Calculated properties

Within LAK on r2SCAN geometries, an O atom (bonded to 3 Ga and 1 Zn at 1.87 to 2.17 Å) in In-Ga-Zn oxide (amorphous, 1:4:1 metal atomic ratio) (melt-quench model no. 7, without defects) (remark: such values missed their lab check; a learned potential made the glass) is found to have a C_Q (e²qQ/h) of ¹⁷O of -2.96 MHz.
Within HSE06 at r2SCAN's lattice, the point defect Si_La in A-La2O3 (charge -1, Cs symmetry, local vibrational mode: the highest of 2, mainly a stretch of O-Si) (remark: its lab check passed, but had no case like this; the structure may be metastable in r2SCAN) is found to have a harmonic frequency ω of 685 cm-1.
Within r2SCAN+rVV10, the etch step (*Si)SiBr3 + HBr(g) → *SiH + SiBr4(g) (HBr breaking the last Si-Si back bond; once the site has reacted with 2 HBr) on Si(111) surface with each topmost Si atom bonded to one H atom (1.15 nm² surface cell) (remark: may include the relief of strain in an etched pit) is found to have a zero-point contribution to ΔE_rxn from separated reactants to separated products of 0.06 eV.
Interstitial Ni in alpha-Al2O3 [R-3c] (net spin 1 μB at charge -1 and 0 μB at charge -2) was studied in r²SCAN (remark: one charge is never the lowest (negative U); one vibration describes it poorly; from an extrapolated curve; such barriers missed their lab check, and real ones can be far lower), where its nonradiative electron capture barrier in the Marcus approximation, charge state -1 before capture equals 0.08 eV and its hole capture barrier from Marcus theory (initial charge state -2) equals 2.37 eV.
Within r2SCAN+rVV10, the reaction O-Co(C5H5)* + H2 → O-CoH* + CpH (co-reactant's ligand exchange; following O-H* + CoCp2 → O-Co(C5H5)* + CpH; the grafted Co is bonded to one O and one OH of the surface) on α-cristobalite SiO2(101) with 4.9 Q3 silanols (single Si-OH) per nm² (1.63 nm² surface cell) (remark: the reference surface isn't in its lowest form) is found to have a net charge of the reacting Co atom from Bader analysis of the transition state of 0.87 e.
Within DD-PBE0, H at an interstitial site in amorphous In-Si oxide (In:Si = 5:1 at. ratio) (model 1 (155 atoms/cell), Fermi level at EC, reservoir ½H2) (remark: a learned potential made the glass; not checked against measurements; includes a lasting rearrangement of the glass) is found to have a most-stable-site formation energy (charge -1, OH plus two adjacent trapped electrons) of -0.26 eV.
An ordered monolayer of the thiol C12H23F3S (R-SH → RS* + H*, R = 12,12,12-trifluorododecyl, H* on a surface anion) on bare GaN(10-10) was studied in optB88-vdW on rev-vdW-DF2 geometries (remark: this kind of calculation missed its lab check), where its grafting density σ with minimum energy per molecule (σ = 2.43, 3.04 or 4.06) equals 3.04 molecules/nm².
Within HSE06 on r2SCAN geometries, an O atom (neighbours Ga at 1.88 Å (which has 4 O), Ga at 1.92 Å (3 O), Ga at 2.04 Å (5 O); 3.17 Å from the defect) at an O vacancy holding one H (charge 0; as H on metal; the missing O was bonded to 1 Ga and 2 Zn; nearest metals Zn at 1.6 Å, Ga at 1.9 Å, Zn at 1.9 Å, Ga at 3.3 Å and Ga at 3.4 Å) in amorphous Ga-Zn-O with Ga:Zn = 1:1 (remark: a learned potential made the glass; this form is never the stable one in HSE06) is found to have an integrated s spin density within the atom's PAW sphere of 0.005 electrons and a p contribution to the atom's net spin in its projector augmented-wave (PAW) sphere of 0.050 electrons.
Within PBEsol on HSE06 geometries, Sr on Hf's site next to Zr on Hf's site in monoclinic HfO2 [P21/c] (charge -1, spin 1/2, about C1 symmetry, nucleus: O with 2 Hf at 2.03 to 2.10 Å, 1 O at 2.09 Å and 1 Sr at 2.37 Å, with the most spin) is found to have an a_iso(¹⁷O) of -35.2 MHz, an axial component of the ¹⁷O hyperfine tensor, (A∥ − A_iso)/2 of -76.4 MHz, a quadrupolar coupling constant χ of oxygen-17 of -7.27 MHz and a spin density integrated over the atom's Voronoi cell of 0.483 electrons.
Within G0W0@ωB97X-D3(BJ)//ωB97X-D3(BJ), gaseous NHSiMe3 (name: trimethylsilylaminyl radical) (remark: not checked against measurements) is found to have an EB of occupied level 13 (numbered from the HOMO, degenerate levels grouped) of 16.6 eV, an EB of occupied level 14 (numbered from the HOMO, degenerate levels grouped) of 22.2 eV, an EB of occupied level 15 (numbered from the HOMO, degenerate levels grouped) of 23.0 eV, an EB of occupied level 16 (numbered from the HOMO, degenerate levels grouped) of 24.8 eV and an EB of occupied level 17 (numbered from the HOMO, degenerate levels grouped) of 26.2 eV.
Within r2SCAN ΔSCF, an O atom (neighbours In at 2.05 Å (which has 4 O), Ga at 2.16 Å (5 O), In at 2.19 Å (5 O), In at 2.53 Å (6 O)) in amorphous In-Ga-O with In:Ga = 2:1 (melt-quench model no. 6, without defects) (remark: not checked against measurements; a learned potential made the glass) is found to have an EB(O 1s) − ⟨EB(O 1s, defect-free film)⟩ of 0.09 eV.
SnO2(110) (rutile, initially clean) following 1:2 O-to-F exchange of 4.7 O/nm² (1.29 nm² surface cell) was studied in rev-vdW-DF2//r2SCAN+rVV10 (remark: sensitive to the slab's thickness), where its vacuum potential energy step change from the unmodified surface, relative to the deep-slab potential equals 1.61 eV.
Within r²SCAN, a Zn atom (bonded to 5 O; to 4 O without the defect; 2.36 Å from the defect) at interstitial H (charge -1; as a hydroxyl; nearest metals Zn at 2.4 Å, Zn at 2.4 Å, Zn at 2.6 Å, Zn at 2.8 Å and In at 2.9 Å) in amorphous In-Zn-O with In:Zn = 1:5 (remark: not checked against measurements; a learned potential made the glass; it may ionize in a larger cell; metals trap two of the electrons, and in HSE06 such forms are almost never as stable as charge +1; without the cell's charged background, about 0.2 eV higher per unit of positive charge; with the core hole its sign may differ) is found to have an initial-state Zn 1s core-level binding energy shift relative to the Zn average in the defect-free film of -0.06 eV and a Zn 1s BE shift (initial state only, same atom, defective minus pristine) of 0.01 eV.
Within r²SCAN, F on O's site next to Zr on Y's site in cubic Y2O3 [Ia-3] (charge 0, on the Y site with 6 O at 2.25 to 2.33 Å) (remark: such values missed their lab check, which had only other elements) is found to have an initial-state Y 3d core-level binding energy shift relative to the pristine crystal for an atom 2.8 Å from the defect center of 0.33 eV, an initial-state Y 3d core-level binding energy shift relative to the pristine crystal for an atom 2.9 Å from the defect center of 0.34 eV, an initial-state Y 3d core-level binding energy shift relative to the pristine crystal for an atom 3.3 Å from the defect center of 0.20 eV and an initial-state Y 3d core-level binding energy shift relative to the pristine crystal for an atom 4.9 Å from the defect center of -0.22 eV.
PtI adsorbed on the Pt(111) surface was studied in rev-vdW-DF2, where its net atoms-in-molecules (AIM) charge of the adsorbate equals 0.05 e, its Δφ on adsorption at 1.29 nm² per adsorbate equals -0.38 eV and its highest harmonic vibrational frequency of the adsorbate equals 155 cm-1.
Within r2SCAN+rVV10, one H2O molecule in amorphous CaMgSi2O6 (at one cell's lowest site, centred 2.2 Å from the nearest atom of the undisturbed glass, closest contact H to O 1.43 Å, at rest) (remark: a learned potential made the glass; for the intact gas, which may also react with the glass) is found to have a harmonic wavenumber ν̃ of the 7th highest guest mode in a rigid glass matrix of 390 cm-1, a harmonic wavenumber ν̃ of the 8th highest guest mode in a rigid glass matrix of 300 cm-1 and a harmonic wavenumber ν̃ of the 9th highest guest mode in a rigid glass matrix of 230 cm-1.
Within r2SCAN+rVV10, iridium (100) surface, bare before adsorption, with 10.2 × 10¹⁴ O atoms/cm² adsorbed (1.18 nm² surface cell) (remark: a rebuilt layer, which a real surface needn't reach) is found to have an average Bader charge on added O atoms coordinated to 2 Ir of -0.71 e and a mean O-Ir bond length for added O bonded to 2 Ir of 1.928 angstrom.
Within r²SCAN, the point defect Hf_Zr in cubic ZrN (remark: not checked against measurements) is found to have an isotropic elastic dipole (positive for lattice expansion) of -1.5 eV.
Within rev-vdW-DF2, a parallel MgCl2/PtS2 bilayer (MgCl2 on top) halfway between AbC AbC and AbC BcA stacking (stacking listed bottom to top, anions in uppercase, layers strained to a common in-plane lattice constant) (remark: not checked against measurements) is found to have a stacking energy relative to AbC AbC of 13.22 meV per unit cell, a vertical distance between the nearest atomic planes of adjacent layers of 3.179 angstrom and a potential step ΔV (upper minus lower vacuum) of 167.5 mV.
An O atom (bonded to 1 In, 1 Ga and 2 Zn; 3.21 Å from the defect) at an O vacancy holding one H (charge -1; as H on metal; the missing O was bonded to 2 In and 2 Zn; nearest metals In at 1.7 Å, In at 2.0 Å, Zn at 2.3 Å, Zn at 2.9 Å and Ga at 3.6 Å) in In-Ga-Zn oxide (amorphous, 5:1:3 metal atomic ratio) was studied in LAK on r2SCAN geometries (remark: such values missed their lab check; a learned potential made the glass; it may ionize in a larger cell; metals trap two of the electrons, and in HSE06 such forms are almost never as stable as charge +1), where its C_Q (e²qQ/h) of ¹⁷O equals -3.34 MHz.
Within DD-PBE0 on HSE06 geometries, the point defect Pd_C in cubic diamond (C) (charge 0, spin 1, about C3v symmetry, nucleus: C with 4 C at 1.52 to 1.55 Å, 3.93 Å from the atom with the most spin, mean of 6 alike) is found to have an isotropic ¹³C hyperfine coupling constant of 17.9 MHz, a ¹³C anisotropic hyperfine parameter b (A∥ = a + 2b) of 1.91 MHz and a spin density integrated over the atom's Voronoi cell of 0.030 electrons.
water attack facilitated by H3PO4(aq) on the SiN_x model cluster SiF3-NHSiF3 with rupture of the Si–N bond (associative pathway, 3 additional explicit waters, etchant concentration 1 mol/L) was studied in ωB97M-V/SMD//B3LYP-D4 (remark: this method missed its lab check), where its Gibbs energy change ΔG for forming the prereaction complex from the separated reactants at 25 °C equals 20.6 kJ/mol, its free energy of intermediate 1 (adduct) at 25 °C with respect to the separated reactants equals -2.9 kJ/mol, its relative Gibbs energy of TS2 (Si-O formation and H transfer, 25 °C, separated reactants = 0) equals 26.7 kJ/mol, its Gibbs free energy of the second intermediate (adduct) relative to the separated reactants at 25 °C equals 5.7 kJ/mol, its Gibbs energy ΔG of transition state 3 (involving 2 hydrogen transfers) at 25 °C referenced to the reactants at infinite separation equals 27.9 kJ/mol and its relative free energy ΔG of the adduct INT3 at 25 °C with the separated reactants as reference equals -19.3 kJ/mol.
Within r2SCAN+rVV10, Sr/Hf co-doped BaTiO3 perovskite (2 Sr replacing Ba and 2 Hf replacing Ti per 8 f.u.) (one SQS supercell relaxed to zero stress, Cm symmetry) (remark: not checked against measurements) is found to have an effective co-ordination number of barium of 11.9, a largest barium shift from the ideal position of 0.11 angstrom, an average Ti bond length of 1.937 angstrom, a length of the shortest bond to any titanium atom of 1.835 angstrom, an effective co-ordination number of titanium of 5 and a largest titanium shift from the ideal position of 0.21 angstrom.
Within ωB97M-V//ωB97X-D3(BJ), the gas-phase dissociation TiCl3(dmp)⁺ → TiCl3⁺ + dmp (dmp: 3-dimethylaminopropyl) (remark: not checked against measurements; the ion is at best metastable) is found to have a dissociation energy at 0 K of 3.67 eV.
Ni migration by the vacancy mechanism in RuSi [Pm-3m] (on Ru's site, paired with a vacancy of Ru) was studied in optB86b-vdW on r2SCAN geometries (remark: not checked against measurements; an upper bound; activation energies built on it missed their lab check), where its 3D migration barrier equals 3.43 eV and its maximum saddle-point energy of the dopant-moving jumps, with the lowest dopant–vacancy pair as zero equals 2.01 eV.
Within binary-encounter-Bethe (BEB) theory on G0W0 levels//ωB97X-D3(BJ), gaseous ZnHBr (name: bromohydridozinc) (remark: not checked against measurements) is found to have a Maxwellian EII rate coefficient at kT_e = 2 eV of 2.3e-16 m³/s, a Maxwellian EII rate coefficient at kT_e = 3 eV of 1.9e-15 m³/s, a Maxwellian EII rate coefficient at kT_e = 5 eV of 1.2e-14 m³/s and a Maxwellian EII rate coefficient at kT_e = 10 eV of 6e-14 m³/s.
Within ωB97M-V//ωB97X-D3(BJ), the gas-phase protolysis Ir(acac)(CO)2 + (CH3)2NNH2 → Ir(CH3N(CH3)NH)(CO)2 + Hacac (Hacac: acetylacetone (enol), acac: acetylacetonate) (remark: this method missed its lab check on transition metals' reaction enthalpies) is found to have a ΔrH(298 K) of 66.9 kJ/mol, a Gibbs free energy of reaction at 100 °C and 1 bar of 61.4 kJ/mol, a Gibbs free energy of reaction at 200 °C and 1 bar of 59.9 kJ/mol, a Gibbs free energy of reaction at 300 °C and 1 bar of 58.3 kJ/mol and a Gibbs free energy of reaction at 400 °C and 1 bar of 56.8 kJ/mol.
one cobalt adatom on a 1×1 commensurate silver overlayer two atomic layers thick on Mo(110) was studied in RPBE (remark: not checked against measurements; a lower site may have been missed; probably depends on the cell's size; the added element's arrangement is assumed), where its minimum activation energy for surface diffusion by hopping equals 0.191 eV.
Within r2SCAN-D4/SMD//B3LYP-D4, OH⁻-mediated Si–N bond breaking in the SiF3-NHSiH3 cluster model of silicon nitride in water (associative pathway, 4 additional explicit waters, etchant concentration 1 mol/L) (remark: this method missed its lab check; the change with temperature is unreliable; ωB97M-V's Si-N barriers are far below those from measured etch rates) is found to have a common logarithm of the transition-state theory (TST) rate per bond per second in 1 molar etchant at 80 °C of 6.1.
Within r2SCAN with HSE06 band edges, the point defect Nb_Ga in luzonite Ga3AlAs4 [No. 215] (ordered alloy) (remark: such peaks were too low in GaN) is found to have a luminescence band maximum for radiative capture of an electron by the defect with charge +1 of 1.12 eV.
A nearest-neighbor N_O–Sn_In pair in monoclinic InGaZnO4 [No. 10] (cation-ordered, In site with 6 O neighbours (mean 2.19 Å) and O site with 3 In + 1 Zn neighbours (mean 2.12 Å), moment 2 μB in charge state +2 and 1 μB in charge state +1, metastable configuration at charge +1) was studied in DD-r2SCAN + one-dimensional multiphonon theory with HSE06 coupling (remark: one charge is never the lowest (negative U); the pair isn't bound at some charges; from an extrapolated curve; such values missed their lab check badly, and real capture can be far faster), where its σp(T = 300 K) for direct multiphonon capture of a hole at a defect of charge +1 equals 3.5e-18 cm².
Within r2SCAN+rVV10, B3-type AlN with cation-site occupancies of 25% Be and 25% Ge (σ = 0, single SQS configuration, Al24Be12Ge12N48) is found to have a cell volume divided by the number of cation sites of 19.75 Å³.